Q: What does PBEsol on HSE06 geometries give for a sulfur-on-oxygen substitution complexed with a tungsten-on-hafnium substitution (S_{O}–W_{Hf}) in monoclinic HfO2 (charge 0, spin 1, on the O site with 3 Hf at a mean 2.08 Å, about C1 symmetry, nucleus: O with 1 W at 2.10 Å and 3 Hf at 2.13 to 2.25 Å, 2.1 Å from the atom with the most spin)?
A: The isotropic ¹⁷O hyperfine coupling a is -0.58 MHz, the axial ¹⁷O hyperfine coupling b (A∥ = a + 2b) is -2.84 MHz, the quadrupole coupling eQVzz/h of ¹⁷O is -1.46 MHz and the net spin on the atom (in its Voronoi cell) is 0.077 electrons.